Simulation summary

| Crystal | Symmetry | System | Functional | Result |
|---|---|---|---|---|
| La₈CoAu₂ | C2/m, monoclinic | Au-197 Mossbauer data | DFT (r2SCAN) | Mössbauer quadrupole splitting of gold 2.13 mm/s; EFG tensor eigenvalue Vzz for Au 19.3 ×10²¹ V/m²; η of the EFG at Au 0.50 |
| BaLaAuSe₃ | Cmcm, orthorhombic | Au-197 Mossbauer data | r²SCAN+rVV10 | Mössbauer quadrupole splitting of gold -1.11 mm/s; EFG tensor eigenvalue Vzz for Au -9.52 ×10²¹ V/m²; η of the EFG at Au 0.78 |
| IrAgBi6 | C2/m | 193Ir Mössbauer spectrum | r²SCAN+rVV10 | Mössbauer quadrupole splitting of iridium -0.70 mm/s; EFG tensor eigenvalue Vzz for Ir -4.45 ×10²¹ V/m²; η of the EFG at Ir 0.38 |
| BaPdAuZn | R3m, rhombohedral | Au-197 Mossbauer data | DFT (r2SCAN) | Mössbauer quadrupole splitting of gold 2.54 mm/s; EFG tensor eigenvalue Vzz for Au 24.0 ×10²¹ V/m²; η of the EFG at Au 0.00 |
| Nb₄Ru₅Ir₄ | I4/m, tetragonal | Ir-193 Mossbauer data | DFT (r2SCAN) | Mössbauer quadrupole splitting of iridium -0.21 mm/s; EFG tensor eigenvalue Vzz for Ir -1.33 ×10²¹ V/m²; η of the EFG at Ir 0.48 |
| Rb₂GdIrO₆ | Fm-3m, cubic | Ir-193 Mossbauer data | DFT (r2SCAN) | Mössbauer quadrupole splitting of iridium -0.56 mm/s; EFG tensor eigenvalue Vzz for Ir -3.61 ×10²¹ V/m²; η of the EFG at Ir 0.00 |
| SrAu2Al5 | Immm | 197Au Mössbauer spectrum | DFT (r2SCAN) | Mössbauer quadrupole splitting of gold -0.25 mm/s; EFG tensor eigenvalue Vzz for Au -2.03 ×10²¹ V/m²; η of the EFG at Au 0.95 |
| HfNi₂Ir | P4/mmm, tetragonal | Ir-193 Mossbauer data | DFT (r2SCAN) | Mössbauer quadrupole splitting of iridium -1.99 mm/s; EFG tensor eigenvalue Vzz for Ir -12.9 ×10²¹ V/m²; η of the EFG at Ir 0.00 |
| Co₃Ir | Cmmm, orthorhombic | Ir-193 Mossbauer data | DFT (r2SCAN) | Mössbauer quadrupole splitting of iridium -1.57 mm/s; EFG tensor eigenvalue Vzz for Ir -9.90 ×10²¹ V/m²; η of the EFG at Ir 0.39 |
| Ba₃MgRuIrO₉ | P-3m1, trigonal | Ir-193 Mossbauer data | DFT (r2SCAN) | Mössbauer quadrupole splitting of iridium -2.15 mm/s; EFG tensor eigenvalue Vzz for Ir -13.7 ×10²¹ V/m²; η of the EFG at Ir 0.28 |
| SrIr2SiAs | I4mm | 193Ir Mössbauer spectrum | DFT (r2SCAN) | Mössbauer quadrupole splitting of iridium 0.92 mm/s; EFG tensor eigenvalue Vzz for Ir 5.92 ×10²¹ V/m²; η of the EFG at Ir 0.17 |
| Nb₃AuC | Cmcm, orthorhombic | Au-197 Mossbauer data | DFT (r2SCAN) | Mössbauer quadrupole splitting of gold 3.22 mm/s; EFG tensor eigenvalue Vzz for Au 28.0 ×10²¹ V/m²; η of the EFG at Au 0.73 |
| Ca₄Pd₃Au | Pmm2, orthorhombic | Au-197 Mossbauer data | DFT (r2SCAN) | Mössbauer quadrupole splitting of gold 2.18 mm/s; EFG tensor eigenvalue Vzz for Au 20.3 ×10²¹ V/m²; η of the EFG at Au 0.28 |
| Ca₅Pd₂Au₂ | Cmce, orthorhombic | Au-197 Mossbauer data | DFT (r2SCAN) | Mössbauer quadrupole splitting of gold 0.20 mm/s; EFG tensor eigenvalue Vzz for Au 1.85 ×10²¹ V/m²; η of the EFG at Au 0.29 |
| Au₂SnBi | R-3m, rhombohedral | Au-197 Mossbauer data | DFT (r2SCAN) | Mössbauer quadrupole splitting of gold 0.05 mm/s; EFG tensor eigenvalue Vzz for Au 0.44 ×10²¹ V/m²; η of the EFG at Au 0.00 |
| CsAuO₂ | Cmcm, orthorhombic | Au-197 Mossbauer data | DFT (r2SCAN) | Mössbauer quadrupole splitting of gold -1.63 mm/s; EFG tensor eigenvalue Vzz for Au -14.3 ×10²¹ V/m²; η of the EFG at Au 0.68 |